Computed values

| Formula | Symmetry | Theory | Result |
|---|---|---|---|
| Al1 N2 Sc1 | P3m1 | PBEsol | elastic stiffness coefficient c33 200.2 GPa; elastic stiffness coefficient c44 66.89 GPa; ν_VRH 0.329; longitudinal wave velocity of the polycrystalline aggregate 8.613 km/s; vt (polycrystal) 4.346 km/s; θD from elastic constants 629.5 K |
| tungstenite (tungsten disulfide) | P6₃/mmc | rev-vdW-DF2 | elastic stiffness coefficient c33 52.13 GPa; elastic stiffness coefficient c44 17.43 GPa; ν_VRH 0.206 |
| AlSc4N5 | I4/m | PBEsol | elastic stiffness coefficient c33 408.3 GPa; elastic stiffness coefficient c44 176.1 GPa; ν_VRH 0.202; longitudinal wave velocity of the polycrystalline aggregate 10.02 km/s; vt (polycrystal) 6.120 km/s; θD from elastic constants 914.6 K |
| KO3Cl phase II | R3m | LDA | elastic stiffness coefficient c33 25.59 GPa; elastic stiffness coefficient c44 19.25 GPa; ν_VRH 0.254; longitudinal wave velocity of the polycrystalline aggregate 4.247 km/s; vt (polycrystal) 2.438 km/s; θD from elastic constants 329.3 K |